[DFT-r2SCAN] HfZrRh2Sb2 (R3m): E_form = -1.11 eV atom⁻¹
[DFT-PBEsol] Na2YAuI5Br (P1): E_form = -1.26 eV atom⁻¹